MgCd₃Se₄ [#121] by r²SCAN+rVV10 => ρ_calc 5.06 g/cm3, decomposition energy ΔEd (compound minus competing phases) 7 meV/atom, atomization energy per atom 2.98 eV/atom